According to PBEsol, a (11-20) slab of La1 O6 Pb1 Sb1 (P312, trigonal) (8.2-Å-thick slab) has a calculated energy band gap of 1.59 eV. At the HSE06 level, a (1 0 0) slab of Au4 In1 Pd1 (C2/m, monoclinic) (8.7-Å-thick slab) shows a vacuum work function of 4.92 eV. At the PBEsol level, Au3 Cu6 Zn2 (C2/m, monoclinic) shows an average volume per atom of 13.3 Å3/atom. According to PBEsol, a (0 1 0) slab of As1 Mg1 P1 Sn1 (Cc, monoclinic) (4.2-Å-thick slab) has a surface energy γ of 0.59 J/m^2.